Calculated properties

Formula	Case	Functional	Remark	Principal component of A(¹⁴N) with the smallest absolute value [MHz]	¹⁴N A-tensor eigenvalue of intermediate magnitude [MHz]	¹⁴N HFC tensor principal value of greatest magnitude [MHz]	Core-polarization contribution to the ¹⁴N isotropic hyperfine coupling constant [MHz]
AlN	complex formed by Ti substituting for Al and Zr substituting for Al, charge 0, spin 1, about Cs symmetry, nucleus: N with 2 Al at 1.83 Å, 1 Zr at 2.03 Å and 1 Ti at 2.10 Å, 2.1 Å from the atom with the most spin	DFT-HSE06	the ground state is unsure	-1.85	-2.21	-5.83	-0.24